Calculated properties

r2SCAN run on Pd5InAl2 (001) surface (I4/mmm) finished: specific surface energy = 1.26 J/m²
r2SCAN run on Sc7P3 (P63mc), (0001) surface finished: specific surface energy = 1.33 J/m²
r2SCAN run on AgCdAlTe3 (Cc), (010) surface finished: specific surface energy = 0.22 J/m²
r2SCAN run on SrMg2Au4 (321) surface (I4/mmm) finished: specific surface energy = 0.86 J/m²
r2SCAN run on Sr3CaO4 (201) surface (Cmmm) finished: specific surface energy = 0.63 J/m²
r2SCAN+rVV10 run on HgIn6Te4 (P-1), (110) surface finished: specific surface energy = 0.40 J/m²
r2SCAN run on ScGa(BO3)2 (10-14) surface (R-3) finished: specific surface energy = 0.91 J/m²
r2SCAN+rVV10 run on K2P2S6 (Immm), (110) surface finished: specific surface energy = 0.16 J/m²
r2SCAN run on AsClF2 (Ama2), (120) surface finished: specific surface energy = 0.05 J/m²
r2SCAN+rVV10 run on K2ZnTe2 (010) surface (Ibam) finished: specific surface energy = 0.22 J/m²
r2SCAN run on ZrMnIr (001) surface (Imma) finished: specific surface energy = 2.31 J/m²
r2SCAN run on Mg4ZnS5 (11-23) surface (R3m) (remark: may be polar) finished: specific surface energy = 0.79 J/m²
r2SCAN run on Bi6O8S (10-14) surface (R-3) finished: specific surface energy = 0.30 J/m²
r2SCAN+rVV10 run on HgC4F6 (P-1), (1-21) surface finished: specific surface energy = 0.19 J/m²
r2SCAN run on α-tantalum oxyphosphate (001) surface finished: specific surface energy = 0.62 J/m²
r2SCAN run on CuAl3Sb2Te2 (001) surface (P-4m2) (remark: may be polar) finished: specific surface energy = 0.88 J/m²
r2SCAN run on Mo3Mn3B4 (Amm2), (011) surface finished: specific surface energy = 2.83 J/m²
r2SCAN run on Mg4GeN4 (111) surface (P-1) finished: specific surface energy = 1.44 J/m²
r2SCAN run on Sr3Hg2 (210) surface (P4/mbm) finished: specific surface energy = 0.50 J/m²
r2SCAN run on B20 manganese monosilicide (201) surface finished: specific surface energy = 1.88 J/m²
r2SCAN+rVV10 run on B2 ZrZn (100) surface finished: specific surface energy = 2.21 J/m²
r2SCAN run on Mg4TeSe3 (120) surface (Pmn21) finished: specific surface energy = 0.45 J/m²
r2SCAN run on zeta-Ta4C3 (10-14) surface finished: specific surface energy = 2.74 J/m²
r2SCAN run on dolomite-type barium titanium borate (0001) surface finished: specific surface energy = 0.70 J/m²